[r²SCAN] La4Y3Mg [No. 123]: number of 5d electrons per lanthanum atom in filled states = 2.5, lanthanum 5d band centre (filled states only, Fermi level at zero) = -1.03 eV, number of 4f electrons per lanthanum atom in filled states = 0.1, lanthanum 4f band centre (filled states only, Fermi level at zero) = -0.63 eV, number of 4d electrons per yttrium atom in filled states = 1.8, yttrium 4d band centre (filled states only, Fermi level at zero) = -0.87 eV
[r²SCAN] ScTi2SnN [No. 123]: number of 5p electrons per tin atom in filled states = 3.3, tin 5p band centre (filled states only, Fermi level at zero) = -3.24 eV, number of 2p electrons per nitrogen atom in filled states = 4.2, nitrogen 2p band centre (filled states only, Fermi level at zero) = -5.16 eV
[r2SCAN+rVV10] RbAg2ReBr8 [No. 2]: number of 4p electrons per rubidium atom in filled states = 6.0, rubidium 4p band centre (filled states only, Fermi level at zero) = -10.01 eV, number of 4d electrons per silver atom in filled states = 9.8, silver 4d band centre (filled states only, Fermi level at zero) = -2.81 eV, number of 5d electrons per rhenium atom in filled states = 5.2, rhenium 5d band centre (filled states only, Fermi level at zero) = -3.03 eV
[r²SCAN] CeIrGeH [No. 187]: number of 5d electrons per cerium atom in filled states = 2.3, cerium 5d band centre (filled states only, Fermi level at zero) = -3.19 eV, number of 4f electrons per cerium atom in filled states = 1.1, cerium 4f band centre (filled states only, Fermi level at zero) = -0.79 eV, number of 5d electrons per iridium atom in filled states = 8.0, iridium 5d band centre (filled states only, Fermi level at zero) = -2.93 eV
[r2SCAN+rVV10] C5H3NO3S [No. 33]: number of 2p electrons per carbon atom in filled states = 2.6, mean energy of the filled carbon 2p states measured from the valence band edge = -4.77 eV, number of 1s electrons per hydrogen atom in filled states = 0.7, mean energy of the filled hydrogen 1s states measured from the valence band edge = -6.04 eV, number of 2p electrons per oxygen atom in filled states = 4.4, mean energy of the filled oxygen 2p states measured from the valence band edge = -3.39 eV
[r²SCAN] RbAg2AsO4 [No. 121]: number of 4p electrons per rubidium atom in filled states = 6.0, mean energy of the filled rubidium 4p states measured from the valence band edge = -9.95 eV, number of 4d electrons per silver atom in filled states = 9.9, mean energy of the filled silver 4d states measured from the valence band edge = -2.12 eV, number of 4s electrons per arsenic atom in filled states = 0.5, mean energy of the filled arsenic 4s states measured from the valence band edge = -9.18 eV
[r2SCAN+rVV10] TlErTe2 [No. 166]: number of 5p electrons per tellurium atom in filled states = 4.5, mean energy of the filled tellurium 5p states measured from the valence band edge = -2.87 eV
[r2SCAN+U] BaVMoO6 [No. 5]: number of 5p electrons per barium atom in filled states = 5.9, mean energy of the filled barium 5p states measured from the valence band edge = -11.68 eV, number of 3d electrons per vanadium atom in filled states = 2.9, mean energy of the filled vanadium 3d states measured from the valence band edge = -3.69 eV, number of 4d electrons per molybdenum atom in filled states = 3.3, mean energy of the filled molybdenum 4d states measured from the valence band edge = -5.72 eV
[r²SCAN] Au4InSnSb2 [No. 139]: number of 5p electrons per antimony atom in filled states = 3.4, antimony 5p band centre (filled states only, Fermi level at zero) = -3.44 eV
[r²SCAN] BaLa2Ti3O10 [No. 63]: number of 3d electrons per titanium atom in filled states = 2.0, mean energy of the filled titanium 3d states measured from the valence band edge = -2.82 eV, number of 2p electrons per oxygen atom in filled states = 4.9, mean energy of the filled oxygen 2p states measured from the valence band edge = -1.92 eV
[r2SCAN+rVV10] K2SnHBr5 [No. 36]: number of 3p electrons per potassium atom in filled states = 6.0, mean energy of the filled potassium 3p states measured from the valence band edge = -13.03 eV, number of 5s electrons per tin atom in filled states = 2.0, mean energy of the filled tin 5s states measured from the valence band edge = -4.96 eV, number of 5p electrons per tin atom in filled states = 1.4, number of 1s electrons per hydrogen atom in filled states = 0.5
[r²SCAN] LaCoC2 [P41]: number of 5d electrons per lanthanum atom in filled states = 1.9, lanthanum 5d band centre (filled states only, Fermi level at zero) = -3.68 eV, number of 4f electrons per lanthanum atom in filled states = 0.2, lanthanum 4f band centre (filled states only, Fermi level at zero) = -2.19 eV, number of 3d electrons per cobalt atom in filled states = 7.8, cobalt 3d band centre (filled states only, Fermi level at zero) = -1.66 eV
[r²SCAN] YRu2B2 [No. 70]: number of 4d electrons per yttrium atom in filled states = 1.8, yttrium 4d band centre (filled states only, Fermi level at zero) = -2.61 eV, number of 4d electrons per ruthenium atom in filled states = 7.2, ruthenium 4d band centre (filled states only, Fermi level at zero) = -2.71 eV, number of 2p electrons per boron atom in filled states = 2.4, boron 2p band centre (filled states only, Fermi level at zero) = -3.32 eV
[r2SCAN+rVV10] (NH4)3Zr2(SO4)F9·2H2O [No. 12]: number of 2p electrons per nitrogen atom in filled states = 4.2, mean energy of the filled nitrogen 2p states measured from the valence band edge = -6.90 eV, number of 1s electrons per hydrogen atom in filled states = 0.4, mean energy of the filled hydrogen 1s states measured from the valence band edge = -7.07 eV, number of 4d electrons per zirconium atom in filled states = 1.5, mean energy of the filled zirconium 4d states measured from the valence band edge = -4.62 eV
[r²SCAN] Zr2CoP [Amm2]: number of 4d electrons per zirconium atom in filled states = 3.1, zirconium 4d band centre (filled states only, Fermi level at zero) = -2.40 eV, number of 3d electrons per cobalt atom in filled states = 7.8, cobalt 3d band centre (filled states only, Fermi level at zero) = -2.33 eV, number of 3p electrons per phosphorus atom in filled states = 3.8, phosphorus 3p band centre (filled states only, Fermi level at zero) = -4.52 eV
[r²SCAN] NaLuPdO3 [No. 12]: number of 5d electrons per lutetium atom in filled states = 1.2, mean energy of the filled lutetium 5d states measured from the valence band edge = -3.84 eV, number of 4f electrons per lutetium atom in filled states = 14, mean energy of the filled lutetium 4f states measured from the valence band edge = -3.29 eV, number of 4d electrons per palladium atom in filled states = 8.5, mean energy of the filled palladium 4d states measured from the valence band edge = -2.63 eV
[r²SCAN] Eu2AlSbO7 [No. 74]: number of 5d electrons per europium atom in filled states = 1.1, mean energy of the filled europium 5d states measured from the valence band edge = -3.47 eV, number of 4f electrons per europium atom in filled states = 6.2, mean energy of the filled europium 4f states measured from the valence band edge = -1.22 eV, number of 3p electrons per aluminum atom in filled states = 0.7, mean energy of the filled aluminum 3p states measured from the valence band edge = -3.91 eV
[r²SCAN] BaZnGa2Si [No. 44]: number of 4p electrons per gallium atom in filled states = 2.6, gallium 4p band centre (filled states only, Fermi level at zero) = -3.35 eV, number of 3p electrons per silicon atom in filled states = 3.4, silicon 3p band centre (filled states only, Fermi level at zero) = -3.02 eV
[r²SCAN] KTlUO4 [I4mm]: number of 6d electrons per uranium atom in filled states = 1.8, mean energy of the filled uranium 6d states measured from the valence band edge = -3.52 eV, number of 5f electrons per uranium atom in filled states = 2.5, mean energy of the filled uranium 5f states measured from the valence band edge = -2.00 eV, number of 2p electrons per oxygen atom in filled states = 4.6, mean energy of the filled oxygen 2p states measured from the valence band edge = -2.22 eV
[r2SCAN+rVV10] sulvanite-type Cu3VTe4: number of 3d electrons per copper atom in filled states = 9.7, mean energy of the filled copper 3d states measured from the valence band edge = -2.84 eV, number of 3d electrons per vanadium atom in filled states = 4.0, mean energy of the filled vanadium 3d states measured from the valence band edge = -1.95 eV, number of 5s electrons per tellurium atom in filled states = 1.8, mean energy of the filled tellurium 5s states measured from the valence band edge = -11.54 eV
[r2SCAN+rVV10] Pr3MnBi5 [No. 193]: number of 5d electrons per praseodymium atom in filled states = 2.2, number of 3d electrons per manganese atom in filled states = 5.5, manganese 3d band centre (filled states only, Fermi level at zero) = -3.48 eV, number of 6s electrons per bismuth atom in filled states = 1.7, bismuth 6s band centre (filled states only, Fermi level at zero) = -10.84 eV, number of 6p electrons per bismuth atom in filled states = 3.5
[r²SCAN] RuIrGa2 [No. 123]: number of 4p electrons per gallium atom in filled states = 2.1, gallium 4p band centre (filled states only, Fermi level at zero) = -4.52 eV
[r²SCAN] Sb2(SO4)3 [No. 167]: number of 5s electrons per antimony atom in filled states = 1.7, mean energy of the filled antimony 5s states measured from the valence band edge = -6.38 eV, number of 5p electrons per antimony atom in filled states = 1.4, mean energy of the filled antimony 5p states measured from the valence band edge = -5.42 eV, number of 3p electrons per sulfur atom in filled states = 1.2, mean energy of the filled sulfur 3p states measured from the valence band edge = -6.93 eV
[r²SCAN] Ca2Au4GaAl3 [P-4m2]: number of 3p electrons per aluminum atom in filled states = 2.5, aluminum 3p band centre (filled states only, Fermi level at zero) = -3.20 eV
[r²SCAN] Ti3BBi [No. 63]: number of 3d electrons per titanium atom in filled states = 2.9, titanium 3d band centre (filled states only, Fermi level at zero) = -1.65 eV, number of 2p electrons per boron atom in filled states = 2.7, boron 2p band centre (filled states only, Fermi level at zero) = -2.33 eV, number of 6s electrons per bismuth atom in filled states = 1.6, bismuth 6s band centre (filled states only, Fermi level at zero) = -11.89 eV
[r2SCAN+rVV10] Tl3Bi3USe8 [No. 166]: number of 6s electrons per thallium atom in filled states = 1.9, mean energy of the filled thallium 6s states measured from the valence band edge = -4.67 eV, number of 6p electrons per thallium atom in filled states = 1.0, number of 6s electrons per bismuth atom in filled states = 2.0, mean energy of the filled bismuth 6s states measured from the valence band edge = -10.41 eV, number of 6p electrons per bismuth atom in filled states = 2.3
[r²SCAN] Ti4VMn5 [No. 123]: number of 3d electrons per titanium atom in filled states = 3.0, titanium 3d band centre (filled states only, Fermi level at zero) = -1.75 eV, number of 3d electrons per vanadium atom in filled states = 3.9, vanadium 3d band centre (filled states only, Fermi level at zero) = -1.94 eV, number of 3d electrons per manganese atom in filled states = 5.9, manganese 3d band centre (filled states only, Fermi level at zero) = -2.01 eV
[r2SCAN+U] SrCo3(P2O7)2 [No. 14]: number of 3d electrons per cobalt atom in filled states = 7.2, mean energy of the filled cobalt 3d states measured from the valence band edge = -2.33 eV, number of 3p electrons per phosphorus atom in filled states = 1.1, mean energy of the filled phosphorus 3p states measured from the valence band edge = -6.09 eV, number of 2p electrons per oxygen atom in filled states = 5.1, mean energy of the filled oxygen 2p states measured from the valence band edge = -3.75 eV
[r2SCAN+rVV10] Y2ZrTe4 [C2/m]: number of 4d electrons per yttrium atom in filled states = 2.0, number of 4d electrons per zirconium atom in filled states = 3.0, zirconium 4d band centre (filled states only, Fermi level at zero) = -2.77 eV, number of 5s electrons per tellurium atom in filled states = 1.7, tellurium 5s band centre (filled states only, Fermi level at zero) = -11.89 eV, number of 5p electrons per tellurium atom in filled states = 4.5
[r²SCAN] Ce2CrIrP2O2 [No. 115]: number of 5d electrons per cerium atom in filled states = 1.6, cerium 5d band centre (filled states only, Fermi level at zero) = -4.67 eV, number of 4f electrons per cerium atom in filled states = 1.1, cerium 4f band centre (filled states only, Fermi level at zero) = -1.19 eV, number of 3d electrons per chromium atom in filled states = 5.1, chromium 3d band centre (filled states only, Fermi level at zero) = -2.51 eV
[r²SCAN] YAgSnS3 [Pnma]: number of 3p electrons per sulfur atom in filled states = 4.8, mean energy of the filled sulfur 3p states measured from the valence band edge = -3.16 eV
[r²SCAN] CaY4Se5 [I4/m]: number of 4d electrons per yttrium atom in filled states = 2.2, number of 4p electrons per selenium atom in filled states = 4.7, selenium 4p band centre (filled states only, Fermi level at zero) = -5.17 eV